First-principles data

We ran LDA on Sn at the Pb position (next to 5 S and 1 Se) in ordered PbS₀.₇₅Se₀.₂₅ (space group Cmmm) (1 of 16 replaced) and found that its substitution energy is 0.3 eV.

When Zn at the Ni position in Ni₂LaMgSi₂ (space group C2/m) (1 of 8 replaced) is calculated with r2SCAN, the cell parameter a is 7.114 Å, the b lattice parameter is 4.108 Å, the c lattice constant is 7.044 Å, the average nearest-neighbor distance at the 7-coordinate dopant site is 2.660 Å and the change in cell volume per atom is 1.172 %.

We ran PBEsol on Ag3Cu4 (space group R3) and found that its formation energy is 0.1 eV/atom.

When a (110) thin film of Al₂Ni₂PtRu (roughly 8 Å in thickness, outermost Al sites occupied by Cu) is calculated with PBEsol, the density of electronic states g(E) within roughly 0.2 eV on either side of the Fermi level is 1.053 states/eV per atom, the spin polarization near E_F is -2.39 % and the largest atomic spin magnetic moment is 0.256 μB.